DFT results

According to GGA-PBEsol, CuAgHgSnS4 in I-4, no. 82 (+2.25% equibiaxial strain in (001)) has a V/N of 22.5 Å^3/atom. At the HSE06 level, Mg2HfTiN4 in P2/m, no. 10 (under uniaxial strain of +1.5% in the [001] direction) shows a calculated E_g of 1.65 eV.